Computed values

monoclinic MnZrS3 (001) surface in P21/m, thickness t = 14.4 Å by PBEsol+DMFT → largest paramagnetic-state d-shell local moment at long times 4.490 μ_B, instantaneous d-shell moment (maximum over sites) 4.536 μ_B
cubic Fe3Ge in Pm-3m, beryllium substitutional on iron, substitution level 1/24 by PBEsol+DMFT → largest paramagnetic-state d-shell local moment at long times 1.811 μ_B, instantaneous d-shell moment (maximum over sites) 2.339 μ_B
Sr2CoWO6 in P21/c by PBEsol+DMFT → largest paramagnetic-state d-shell local moment at long times 2.836 μ_B, instantaneous d-shell moment (maximum over sites) 2.873 μ_B
tetragonal Nb5W4Mo (110) surface in P4/mmm, thickness t = 4.5 Å by PBEsol+DMFT → largest paramagnetic-state d-shell local moment at long times 0.197 μ_B, instantaneous d-shell moment (maximum over sites) 1.806 μ_B, mass enhancement m*/m 1.076
tetragonal Sr2TaNbO6 in P4/mmm by PBEsol+DMFT → largest paramagnetic-state d-shell local moment at long times 0.277 μ_B, instantaneous d-shell moment (maximum over sites) 1.547 μ_B
monoclinic LiBa2Fe2N3 in C2/c by PBEsol+DMFT → largest paramagnetic-state d-shell local moment at long times 2.131 μ_B, instantaneous d-shell moment (maximum over sites) 2.521 μ_B
Ba3CaRu2O9 in P63/mmc, neutral O vacancy (next to 2 Ru), 30-atom cell by PBEsol+DMFT (remark: not the ground state; doubtful: the result may owe much to the strain of another method's geometry) → largest paramagnetic-state d-shell local moment at long times 2.242 μ_B, instantaneous d-shell moment (maximum over sites) 2.589 μ_B
TaMo2CrN2 in P4mm, O substituting for N (next to 4 Cr, 1 Mo and 1 Ta), 1 in 8 by PBEsol+DMFT → largest paramagnetic-state d-shell local moment at long times 2.515 μ_B, instantaneous d-shell moment (maximum over sites) 2.978 μ_B
6R-TaS2 in R3m, Fe substituting for Ta (site 1 of 2), 1 in 8 by PBEsol+DMFT → largest paramagnetic-state d-shell local moment at long times 0.076 μ_B, instantaneous d-shell moment (maximum over sites) 1.550 μ_B
orthorhombic TiTaRuCo in Pmmm, tungsten substitutional on tantalum, substitution level 1/8 by PBEsol+DMFT → largest paramagnetic-state d-shell local moment at long times 0.930 μ_B, instantaneous d-shell moment (maximum over sites) 1.603 μ_B
half-Heusler TiPtGe in F-43m, Cr substituting for Ti, 1 in 8 by PBEsol+DMFT → largest paramagnetic-state d-shell local moment at long times 2.896 μ_B, instantaneous d-shell moment (maximum over sites) 3.284 μ_B
CuSeO4 in P-1 by PBEsol+DMFT → largest paramagnetic-state d-shell local moment at long times 0.864 μ_B, instantaneous d-shell moment (maximum over sites) 0.945 μ_B
hexagonal Zr3Ti3CoSe2 in P-62m, chlorine substitutional on selenium, dopant: Cl, 25% by PBEsol+DMFT → largest paramagnetic-state d-shell local moment at long times 0.162 μ_B, instantaneous d-shell moment (maximum over sites) 1.633 μ_B
MnS2O6F2 in P-3, sheet, 1 layer by PBEsol+DMFT → largest paramagnetic-state d-shell local moment at long times 4.862 μ_B, instantaneous d-shell moment (maximum over sites) 4.876 μ_B
tetragonal RuRh8 in I4/mmm by PBEsol+DMFT → largest paramagnetic-state d-shell local moment at long times 0.184 μ_B, instantaneous d-shell moment (maximum over sites) 1.631 μ_B, mass enhancement m*/m 1.211
orthorhombic WCo7Rh in Imm2 by PBEsol+DMFT → largest paramagnetic-state d-shell local moment at long times 0.576 μ_B, instantaneous d-shell moment (maximum over sites) 1.575 μ_B, mass enhancement m*/m 1.894
trigonal Rb3RhF6 in P-3m1 by PBEsol+DMFT → largest paramagnetic-state d-shell local moment at long times 0.020 μ_B, instantaneous d-shell moment (maximum over sites) 0.796 μ_B
rhombohedral CrGaB2O6 in R-3 by PBEsol+DMFT → largest paramagnetic-state d-shell local moment at long times 2.972 μ_B, instantaneous d-shell moment (maximum over sites) 3.100 μ_B
cubic BaNbO3, tantalum substitutional on niobium, substitution level 1/8 by PBEsol+DMFT → largest paramagnetic-state d-shell local moment at long times 0.240 μ_B, instantaneous d-shell moment (maximum over sites) 1.511 μ_B
monoclinic Ni2P2O7 (110) surface in C2/m, thickness t = 9.9 Å by PBEsol+DMFT (remark: not the ground state) → largest paramagnetic-state d-shell local moment at long times 1.914 μ_B, instantaneous d-shell moment (maximum over sites) 1.937 μ_B
hexagonal Co7Ge2Si2 in P-6m2, neutral cobalt-on-silicon antisite, cell size N_atoms = 33 by PBEsol+DMFT → largest paramagnetic-state d-shell local moment at long times 1.190 μ_B, instantaneous d-shell moment (maximum over sites) 1.736 μ_B
Ca2Ag2CuNi7 in Pm by PBEsol+DMFT → largest paramagnetic-state d-shell local moment at long times 0.264 μ_B, instantaneous d-shell moment (maximum over sites) 0.990 μ_B, mass enhancement m*/m 2.010
cubic MnNi3Te4 in P-43m by PBEsol+DMFT (remark: not the ground state; doubtful: the result may owe much to the strain of another method's geometry) → largest paramagnetic-state d-shell local moment at long times 2.703 μ_B, instantaneous d-shell moment (maximum over sites) 3.159 μ_B
rhombohedral AuCrTe2 (10-10) surface in R-3m, thickness t = 5.7 Å by PBEsol+DMFT → largest paramagnetic-state d-shell local moment at long times 4.405 μ_B, instantaneous d-shell moment (maximum over sites) 4.481 μ_B